1. amorphous InGaZnO₄ with 6.9 OH groups/nm², surface Ga atom (bonded to 3 O, and to O of the adsorbate; 1.3 Å below the adsorbate-free surface's top heavy atom) beside intact adsorbed O3, θ = 0.86 nm⁻²: HSE06 ΔSCF on r²SCAN+rVV10 geometries (remark: its lab check passed, but had no case like this; one small patch, and a learned potential made the glass; the surface is metastable, as it has a lower form; its calibration, in a metal, may not carry over; a bond of the surface opens) Ga 2p3/2 binding energy (referenced to the vacuum level of the adsorbate-free surface, calibrated to one measured line) 1122.35 eV